Computed values

According to r2SCAN+rVV10, tetragonal CdIn$_2$GeP$_4$ [I$\bar{4}$2m] has a theoretical electronic band gap of 1.2 eV.
According to r2SCANh, triclinic Y$_8$AuIn$_7$O$_{24}$ [P$\bar{1}$] has a theoretical electronic band gap of 2.7 eV.